Simulation summary

DFT-PBEsol run on Al5CuPtCo, (110) film, thickness ≈ 8 Å finished: density of states within about 0.2 eV of the Fermi level = 0.451 states/eV per atom, largest spin moment on one atom = 0.000 μB
DFT-HSE06 run on Cu2LaP2, (10-11) film, thickness: approx. 12 Å, indexing: ordered cell, substitution: Hf for outermost La finished: density of states within about 0.2 eV of the Fermi level = 0.368 states/eV per atom
MS0 run on Ir3Mg2Sb (10-10) (P-3m1, trigonal), 15.3 Å slab finished: density of states within about 0.2 eV of the Fermi level = 0.373 states/eV per atom
DFT-HSE06 run on Ga2CrSb2 (010) (Ibam, orthorhombic), 5.8 Å slab finished: density of states within about 0.2 eV of the Fermi level = 0.164 states/eV per atom, largest spin moment on one atom = 3.306 μB
DFT-r2SCAN run on Ga2ZnSr2 (C2/m, monoclinic) finished: density of states within about 0.2 eV of the Fermi level = 0.581 states/eV per atom, shear modulus (Hill average) = 22.96 GPa, Young's modulus (Hill average) = 57.22 GPa, Poisson's ratio (Hill average) = 0.246, longitudinal speed of sound in a polycrystal = 3.766 km/s, transverse speed of sound in a polycrystal = 2.186 km/s
GAM run on InCuMg4 (100) (C2/c, monoclinic), 7.6 Å slab finished: density of states within about 0.2 eV of the Fermi level = 0.541 states/eV per atom
DFT-PBEsol run on AlGaPdLa (11-20) (R3m, rhombohedral), 6.4 Å slab finished: density of states within about 0.2 eV of the Fermi level = 0.901 states/eV per atom
DFT-PBEsol run on BiTi2 (100) (I4/mmm, tetragonal), 4.1 Å slab finished: density of states within about 0.2 eV of the Fermi level = 1.934 states/eV per atom
DFT-PBEsol run on Au3RhCa4 (10-10) (R-3m, rhombohedral), 5.7 Å slab (remark: doubtful) finished: density of states within about 0.2 eV of the Fermi level = 0.436 states/eV per atom
TASK run on Ir2La3Ca2 (C2/m, monoclinic) finished: density of states within about 0.2 eV of the Fermi level = 0.683 states/eV per atom
DFT-HSE06 run on Mg7Pd2Ag (P3m1), (11-20) surface, 6.9 Å film (remark: doubtful: the cell's symmetry or starting geometry may have kept it from a lower structure) finished: density of states within about 0.2 eV of the Fermi level = 0.431 states/eV per atom
DFT-r2SCAN run on W5Ta3 (110) (P4/mmm, tetragonal), 6.8 Å slab finished: density of states within about 0.2 eV of the Fermi level = 0.884 states/eV per atom